LiSr2Ge3 (Fddd) by r²SCAN => plasma frequency 0.81 eV, √⟨v_F²⟩ 2.15 ×10⁵ m/s, resistivity–mean free path product (ρλ) 170 ×10⁻¹⁶ Ω m², ω_p,min 0.64 eV, largest principal value of ω_p 1.03 eV, ρ × λ (best axis) 112 ×10⁻¹⁶ Ω m²
Hf1 Sn1 Ta1 (I4/mmm) by r²SCAN => plasma frequency 3.74 eV, √⟨v_F²⟩ 5.19 ×10⁵ m/s, resistivity–mean free path product (ρλ) 18.9 ×10⁻¹⁶ Ω m², ω_p,min 3.64 eV, largest principal value of ω_p 3.79 eV, ρ × λ (best axis) 18.6 ×10⁻¹⁶ Ω m²
Ag1 In4 Pd3 Sr2 (P-4m2) by r²SCAN => plasma frequency 4.81 eV, √⟨v_F²⟩ 6.80 ×10⁵ m/s, resistivity–mean free path product (ρλ) 15.3 ×10⁻¹⁶ Ω m², ω_p,min 3.95 eV, largest principal value of ω_p 5.19 eV, ρ × λ (best axis) 12.9 ×10⁻¹⁶ Ω m²
Al2 Co1 Ir1 (P4/mmm) by r²SCAN => plasma frequency 4.18 eV, √⟨v_F²⟩ 6.60 ×10⁵ m/s, resistivity–mean free path product (ρλ) 19.2 ×10⁻¹⁶ Ω m², ω_p,min 3.46 eV, largest principal value of ω_p 4.49 eV, ρ × λ (best axis) 15.9 ×10⁻¹⁶ Ω m²
Al1 Au1 Ca1 Ga1 (Cmc2_1) by r²SCAN => plasma frequency 4.57 eV, √⟨v_F²⟩ 7.63 ×10⁵ m/s, resistivity–mean free path product (ρλ) 18.9 ×10⁻¹⁶ Ω m², ω_p,min 4.07 eV, largest principal value of ω_p 5.36 eV, ρ × λ (best axis) 13.9 ×10⁻¹⁶ Ω m²
Cu1 Pd2 Pt8 (C2/m) by r²SCAN => plasma frequency 4.59 eV, √⟨v_F²⟩ 3.23 ×10⁵ m/s, resistivity–mean free path product (ρλ) 8.91 ×10⁻¹⁶ Ω m², ω_p,min 3.48 eV, largest principal value of ω_p 5.31 eV, ρ × λ (best axis) 7.48 ×10⁻¹⁶ Ω m²
Co4 Ni1 Pt2 Rh2 (C2/m) by r²SCAN => plasma frequency 5.02 eV, √⟨v_F²⟩ 4.13 ×10⁵ m/s, resistivity–mean free path product (ρλ) 10.3 ×10⁻¹⁶ Ω m², ω_p,min 4.40 eV, largest principal value of ω_p 5.30 eV, ρ × λ (best axis) 8.86 ×10⁻¹⁶ Ω m²
La2 Mn1 Pt3 Sb4 (P-4m2) by r²SCAN => plasma frequency 2.37 eV, √⟨v_F²⟩ 3.85 ×10⁵ m/s, resistivity–mean free path product (ρλ) 39.1 ×10⁻¹⁶ Ω m², ω_p,min 1.22 eV, largest principal value of ω_p 2.77 eV, ρ × λ (best axis) 29.5 ×10⁻¹⁶ Ω m²
C1 Sc1 Sn1 Ti1 (P-3m1) by r²SCAN => plasma frequency 3.66 eV, √⟨v_F²⟩ 3.94 ×10⁵ m/s, resistivity–mean free path product (ρλ) 16.4 ×10⁻¹⁶ Ω m², ω_p,min 1.87 eV, largest principal value of ω_p 4.28 eV, ρ × λ (best axis) 12.5 ×10⁻¹⁶ Ω m²
Ca1 Mg3 (P6_3/mmc) by r²SCAN => plasma frequency 4.95 eV, √⟨v_F²⟩ 6.92 ×10⁵ m/s, resistivity–mean free path product (ρλ) 14.4 ×10⁻¹⁶ Ω m², ω_p,min 4.41 eV, largest principal value of ω_p 5.20 eV, ρ × λ (best axis) 13.4 ×10⁻¹⁶ Ω m²
Ac2Mg6Si3 (P-62m) by r²SCAN => plasma frequency 1.35 eV, √⟨v_F²⟩ 3.52 ×10⁵ m/s, resistivity–mean free path product (ρλ) 106 ×10⁻¹⁶ Ω m², ω_p,min 1.25 eV, largest principal value of ω_p 1.52 eV, ρ × λ (best axis) 84.4 ×10⁻¹⁶ Ω m²
La5 Pd6 (Cmmm) by r²SCAN => plasma frequency 3.27 eV, √⟨v_F²⟩ 3.86 ×10⁵ m/s, resistivity–mean free path product (ρλ) 19.3 ×10⁻¹⁶ Ω m², ω_p,min 2.80 eV, largest principal value of ω_p 3.66 eV, ρ × λ (best axis) 16.0 ×10⁻¹⁶ Ω m²
Bi1 Ga3 La2 Pd4 (P-4m2) by r²SCAN => plasma frequency 3.79 eV, √⟨v_F²⟩ 4.52 ×10⁵ m/s, resistivity–mean free path product (ρλ) 16.7 ×10⁻¹⁶ Ω m², ω_p,min 2.08 eV, largest principal value of ω_p 4.40 eV, ρ × λ (best axis) 12.5 ×10⁻¹⁶ Ω m²
Sc3Pt12Al (P4/mmm) by r²SCAN => plasma frequency 3.90 eV, √⟨v_F²⟩ 3.66 ×10⁵ m/s, resistivity–mean free path product (ρλ) 12.9 ×10⁻¹⁶ Ω m², ω_p,min 3.04 eV, largest principal value of ω_p 4.27 eV, ρ × λ (best axis) 11.0 ×10⁻¹⁶ Ω m²
Sr2Cu3ZnSb4 (P-4m2) by r²SCAN => plasma frequency 4.64 eV, √⟨v_F²⟩ 11.1 ×10⁵ m/s, resistivity–mean free path product (ρλ) 28.7 ×10⁻¹⁶ Ω m², ω_p,min 0.71 eV, largest principal value of ω_p 5.66 eV, ρ × λ (best axis) 19.5 ×10⁻¹⁶ Ω m²
Ag1 Au2 Ca4 (Cm) by r²SCAN => plasma frequency 2.81 eV, √⟨v_F²⟩ 3.98 ×10⁵ m/s, resistivity–mean free path product (ρλ) 26.6 ×10⁻¹⁶ Ω m², ω_p,min 2.57 eV, largest principal value of ω_p 3.09 eV, ρ × λ (best axis) 22.9 ×10⁻¹⁶ Ω m²